Simulation summary

formula; symmetry; system; theory; volume [Å³/atom]
WPtAg; P4/nmm; -2.4% biaxial strain in the (001) plane; HSEsol; 15.2